compound & space group & case & method & remark & result \\
\hline
CuTe & - & sheet & PET-OMat-S (machine-learned potential) & without LO-TO splitting & top zone-centre optical mode 194 cm^-1 \\
Zr2N2O & P21/m & under biaxial strain of -1.5% in the (001) plane & GGA-PBE & without LO-TO splitting & top zone-centre optical mode 663 cm^-1 \\
AlGaInSb3 & Cm & - & GGA-PBEsol & - & bulk elastic modulus 49 GPa \\
ordered In0.5Al0.5Sb & P-4m2 & at a pressure of 8 GPa & HSE06+D3(BJ) & - & calculated band-gap energy 1.38 eV \\